Simulation summary

compound, symmetry, case, method, lowest ω_opt(Γ) (< 0 if imaginary) [1/cm]
scandium(III) chloride (ScCl3), "R-3, no. 148", ε_biax = +3% in the (0001) plane, r2SCAN+rVV10, 79.93
O1-nickel dioxide, "P-3m1, no. 164", ε_biax = +0.75% in the (0001) plane, DFT (LDA), 504.6